* ThPb in Fm-3m: r2SCAN density 10.71 g/cm³, cohesive energy 4.86 eV/atom, states at Fermi level 0.241 per eV per atom [lab value: ThPb (tetragonal, related to α-ThSi2, I41/amd): density = 12.51 g/cm³ (X-ray density, X-ray powder diffraction)]
* V3Zn2N in P4132, double counting: fixed, bands: pbesol, kelvin: 600: PBEsol+DMFT at 600 K with a fixed double counting, paramagnetic paramagnet's gap by DMFT 0.0 eV, mass enhancement by DMFT 1.27, electronic heat capacity coefficient γ by DMFT, per formula unit 5.7 mJ/(mol K²), paramagnet's largest lasting local moment along one axis by DMFT 0.13 μB, largest instantaneous local moment along one axis by DMFT 1.85 μB
* ordered V5Ge1.5Si1.5 in Fmm2: r2SCAN formation energy -0.5 eV/atom
* Nd2Ti3O8I2 in Pbcn: PBEsol formation energy -2.9 eV/atom
* Cs2Ca2TeO6 in C2/m: diffusion Monte Carlo on cohesion (with LDA's fixed nodes, against r2SCAN) correction by diffusion Monte Carlo to the cohesive energy -0.16 eV per atom
* Ca2VO3 in P-3m1: HSE06 formation energy -2.8 eV/atom
* rock-salt YS in Fm-3m: r2SCAN bulk modulus 100 GPa [lab value: bulk modulus = 93 GPa]
* MgNi3H6 in R-3m: r2SCAN (remark: the crystal is unstable) energy to give off H2 -0.46 eV per molecule
* Ba3Sc2O7 in I4/mmm: r2SCAN formation energy -3.0 eV/atom
* Mg3O(OH)4 in P-3m1: r2SCAN+rVV10 volume 8 Å³/atom
* NbCoB2 in Pnma: r2SCAN largest atomic moment 1.12 μB, magnetisation 0.00 T, size of the spin polarisation at Fermi level 0.00 %, lead of parallel spins over the best other order -18 meV per magnetic atom
* Ni6GaSn in P4/mmm, double counting: following, bands: r2scan, kelvin: 600: r2SCAN+DMFT at 600 K magnetic ions' share of the states at the poorer edge of the gap by DMFT, taken as 0 if there is no gap or a wide band sets it 0.00 %